Formula; Space group; Case; Method; Remark; Result
Sc2CuLiSe4; I-42m; -; PET-OMat-S (machine-learned potential); -; "elastic constant C44 12.44 GPa; Poisson's ratio (Hill average) 0.392; longitudinal speed of sound in a polycrystal 3.854 km/s; transverse speed of sound in a polycrystal 1.625 km/s; elastic Debye temperature 185.6 K"
NbTe; P63/mmc; -; rMS-RPBEl; -; "density of states within about 0.2 eV of the Fermi level 0.725 states/eV per atom; mean Fermi velocity 4.653 10⁵ m/s"
Sn2Ru3Si; Cmmm; -; PBEsol; -; bulk modulus 209 GPa
InHg2KSe4; I222; -; r2SCAN; -; calculated band gap 1.68 eV
ordered Hg0.5Zn0.5Se; Pmc21; -; r2SCAN; -; volume 25.9 Å³ per atom
Li2SiF6; P-31m; -; SevenNet-0 (machine-learned potential); -; "elastic constant C44 37.37 GPa; Poisson's ratio (Hill average) 0.210; longitudinal speed of sound in a polycrystal 5.991 km/s; transverse speed of sound in a polycrystal 3.628 km/s; elastic Debye temperature 565.2 K"
AlZn3Ni3; R-3m; -; r2SCAN; -; resistivity at 300 K 15.5 μΩ cm
inverse Heusler Fe2CoSi; F-43m; +0.75% biaxial strain in the (001) plane; r2SCAN; without LO-TO splitting; top optical phonon 340 cm⁻¹
Sn2AuInCu2; P-4m2; -; r2SCAN; -; density of states within about 0.2 eV of the Fermi level 0.342 states/eV per atom
RuPdAs; F-43m; -; LDA (VWN); -; "density of states within about 0.2 eV of the Fermi level 0.470 states/eV per atom; mean Fermi velocity 6.138 10⁵ m/s"
Hf3Se3S2Te; P1; -; HSE06+D3; -; volume 25.8 Å³ per atom
YMnCo4; F-43m; -; r2SCAN; -; calculated band gap 0.00 eV
TaB; Cmcm; +1.6% biaxial strain in the (001) plane; WC; -; "density of states within about 0.2 eV of the Fermi level 0.230 states/eV per atom; mean Fermi velocity 6.264 10⁵ m/s"
CdPb2S2Se; I4/mmm; -; HSE06; -; calculated band gap 0.61 eV
CaGeTe2; Pm; -; HSE06; -; calculated band gap 1.28 eV
Co2Ag3; R-3m; -; EAM (force field); -; "shear modulus (Hill average) 49.20 GPa; Young's modulus (Hill average) 132.4 GPa; elastic constant C11 224.2 GPa; elastic constant C12 109.2 GPa; elastic constant C13 95.46 GPa; elastic constant C33 234.4 GPa"